Q: What does PBE0-D3(BJ) on r2SCAN+rVV10 geometries give for the reaction P-O + HF → P-F + H-O of one molecule with one P-O bond in Si₂₈B₆P₄O₇₅ model of BPSG with three B and two P for every 14 Si (at one 1.56 Å bond of the attacked PO4 unit, selected for low transition-state energy, the leaving O bridging 1 P and 1 Si at an angle of 147°) (remark: not checked against measurements; the glass is a bond-switching model)?
A: The energy of the molecule beside the bond before it reacts (relative to the free gas and the empty glass) is -0.26 eV.